DFT results

When a neutral Ti vacancy in TiTaNb2C4 [P4mm] (32-atom cell, from the pure elements) is calculated with r2SCAN+rVV10+SOC (remark: doubtful: it includes the strain energy of another functional's geometry), the ΔE_f is 6.20 eV.
We ran SevenNet-0 (machine-learned potential) on the (010) surface of TiVO4 [Cmmm] (9.9 Å film) and found that its γ_surf is 0.49 J m⁻².
We ran PET-OMat-S (machine-learned potential) on a (110)-oriented CdTe surface (4.6 Å thick film) and found that its γ_surf is 0.16 J m⁻².
When a neutral Mo-site vacancy (V_Mo) (next to 3 S and 3 Te) in trigonal Mo2S2SeTe [#156] (24-atom simulation cell, with respect to the elemental phases) is calculated with rev-vdW-DF2, the ΔE_f is 3.75 eV.
When a sheet of La2PI2 [P-3m1] (3 layers) is calculated with PBE+D3, the calculated band gap is 0.00 eV.
We ran PBEsol on trigonal CdHg2SeTe2 [#156] and found that its lattice parameter along the a axis is 4.519 Å and its lattice constant c is 11.06 Å.
We ran PBEsol on a (010)-oriented monoclinic CdPbO2 surface [#11] (8.0 Å thick film) and found that its mean nearest-neighbour distance is 2.118 Å, its film thickness (nucleus to nucleus) is 5.687 Å and its separation of the closest pair of atoms is 2.021 Å.
When a sheet of SnCdSSe [R3m] (3 layers) is calculated with rev-vdW-DF2 (remark: doubtful), the ionisation energy is 5.15 eV.
We ran MACE-MPA-0 (machine-learned potential) on a Mg-for-Ga substitution (Mg_Ga) in cubic LiPtGa2 [#225] (site fraction 1/16) and found that its substitution energy is -0.46 eV.
We ran PBE on hexagonal ScAuSi [#189] and found that its density of electronic states g(E) within roughly 0.4 eV on either side of the Fermi level is 0.271 states/eV per atom.
When orthorhombic Si5CGe4 [#44] is calculated with PBEsol, the lattice parameter along the a axis is 3.739 Å, the length of lattice vector b is 18.89 Å and the lattice constant c is 5.284 Å.
When a (010)-oriented monoclinic InGaAlBSb4 surface [#8] (4.3 Å thick film) is calculated with r2SCAN (remark: doubtful: it includes the strain energy of another functional's geometry), the γ_surf is 0.34 J m⁻².